First-principles data

Y10FeAl3 in P63/mmc; DFT (r2SCAN); Y 4d orbital occupancy per atom: 2.0; Y 4d-band center vs. EF (occupied states): -1.19 eV; Fe 3d orbital occupancy per atom: 6.9; Fe 3d-band center vs. EF (occupied states): -1.81 eV; Al 3p orbital occupancy per atom: 2.4; Al 3p-band center vs. EF (occupied states): -1.83 eV
Eu₂O₂Br in C2/m, monoclinic; DFT (r2SCAN); Eu 5d orbital occupancy per atom: 1.1; Eu 5d-band center vs. EF (occupied states): -4.03 eV; Eu 4f orbital occupancy per atom: 6.5; Eu 4f-band center vs. EF (occupied states): -0.66 eV; O 2p orbital occupancy per atom: 4.8; O 2p-band center vs. EF (occupied states): -3.52 eV